Simulation summary

## In2Al4As3Sb3 (P3m1)
HSE06 results
calculated largest spacing between adjacent energy levels near the Fermi level: 0.384 eV
calculated energy gap between occupied and unoccupied states: 0.384 eV